First-principles data

| Formula | Space group | Method | Result |
|---|---|---|---|
| tantalum technetium silicide (TaTcSi) | Pnma, orthorhombic | PBE | average volume per atom 15.2 Å3/atom |
| Ni3Si | Pm-3m | PBE | average volume per atom 10.8 Å3/atom |
| CdAs2O6 | P-31m | PBE | density ρ 5.71 g cm⁻³; ΔE vs. competing phases -59 meV/atom; E$_{coh}$ 4.04 eV/atom |
| rubidium molybdenum oxide (Rb$_{2}$Mo$_{8}$O$_{25}$) | C2/m, monoclinic | r2SCAN+rVV10 | average volume per atom 14.9 Å3/atom |
| AgSbSe$_{4}$Tl$_{2}$ | R3m, rhombohedral | r2SCAN+rVV10 | density ρ 7.83 g cm⁻³; ΔE vs. competing phases 12 meV/atom; E$_{coh}$ 2.99 eV/atom; DOS(E$_{F}$) 0.16 per eV per atom |
| lithium copper aluminum selenide (LiCuAl$_{2}$Se$_{4}$) | Pc, monoclinic | HSE06 | calculated band gap 3.10 eV |
| GeLiO$_{4}$Sb | P1, triclinic | r2SCAN+U | magnetization M 0.00 μ_B/atom |
| iron fluoride (Fe$_{4}$F$_{13}$) | Cm, monoclinic | r2SCAN+U | largest atomic magnetic moment 4.07 μB; magnetization 0.05 T; energy change from FM to the most stable non-FM ordering -157 meV per magnetic atom |
| GeLaLiO$_{4}$ | I$\bar{4}$, tetragonal | r2SCAN | density ρ 5.16 g cm⁻³; E$_{coh}$ 5.62 eV/atom |
| nickel hafnium tantalum oxide (Ni$_{2}$Hf$_{3}$Ta$_{2}$O$_{13}$) | Pm, monoclinic | PBE | largest atomic magnetic moment 0.40 μB; magnetization 0.00 T; absolute spin polarisation at the Fermi level 5 %; energy change from FM to the most stable non-FM ordering -4 meV per magnetic atom |
| Ba$_{2}$MnO$_{6}$Po | Fm$\bar{3}$m, cubic | r2SCAN+U | enthalpy of formation -2.27 eV/atom |
| MgMnCo4 | F-43m | PBE | largest atomic magnetic moment 3.51 μB; magnetization 1.49 T; absolute spin polarisation at the Fermi level 69 %; energy change from FM to the most stable non-FM ordering 89 meV per magnetic atom |